TiV2C3 in P-3m1 was studied in r²SCAN, where its phonon-limited resistivity at 300 K along the best direction in r2SCAN equals 47.52 μΩ cm, its ratio of the highest to the lowest resistivity by direction in r2SCAN equals 1.10, its phonon-limited resistivity at 77 K by Ziman's formula in r2SCAN equals 4.21 μΩ cm, its rise of the phonon-limited resistivity with temperature at 300 K in r2SCAN equals 0.431 % per K, its Drude lifetime of the electrons at 300 K equals 5.54 fs and its plasma energy in r2SCAN equals 4.25 eV.

CaTbPt6 in P4/mmm was studied in r²SCAN, where its phonon-limited resistivity at 300 K along the best direction in r2SCAN equals 16.54 μΩ cm, its ratio of the highest to the lowest resistivity by direction in r2SCAN equals 1.09, its phonon-limited resistivity at 77 K by Ziman's formula in r2SCAN equals 3.47 μΩ cm, its rise of the phonon-limited resistivity with temperature at 300 K in r2SCAN equals 0.345 % per K, its Drude lifetime of the electrons at 300 K equals 9.9 fs and its plasma energy in r2SCAN equals 5.40 eV.

Zr6C3O2 in C2/m was studied in r²SCAN, where its phonon-limited resistivity at 300 K along the best direction in r2SCAN equals 23.24 μΩ cm.

Ho3Ni6In2 in Im-3m was studied in r²SCAN, where its phonon-limited resistivity at 300 K along the best direction in r2SCAN equals 89.01 μΩ cm.

Bi4Sb3Te in Pm was studied in r²SCAN, where its phonon-limited resistivity at 300 K along the best direction in r2SCAN equals 67.16 μΩ cm.

Within r²SCAN, SmMg2Ga4 in Immm is found to have a phonon-limited resistivity at 300 K along the best direction in r2SCAN of 18.43 μΩ cm.

MgPd2 in Pnma was studied in r²SCAN, where its phonon-limited resistivity at 300 K along the best direction in r2SCAN equals 4.15 μΩ cm, its ratio of the highest to the lowest resistivity by direction in r2SCAN equals 1.79, its phonon-limited resistivity at 77 K by Ziman's formula in r2SCAN equals 0.86 μΩ cm, its rise of the phonon-limited resistivity with temperature at 300 K in r2SCAN equals 0.357 % per K, its Drude lifetime of the electrons at 300 K in r2SCAN equals 46.0 fs and its plasma energy in r2SCAN equals 4.66 eV.

Nd2RhCu in P2_1/m was studied in r²SCAN, where its phonon-limited resistivity at 300 K along the best direction in r2SCAN equals 30.64 μΩ cm.